| Formula | System | Functional | Remark | Bader charge on the attacked Al atom [e] | QTAIM charge of the leaving O atom [e] |
|---|---|---|---|---|---|
| non-crystalline Al2O3 | reaction Al-O + NH3 → Al-NH2 + H-O of one molecule with one Al-O bond, before exposure to the molecule, at a single typical 1.77 Å bond, target Al 4-fold coordinated by O, leaving O 3-fold by Al at 115° and 118° to the bond | r2SCAN+rVV10 | a learned potential made the glass | 2.49 | -1.66 |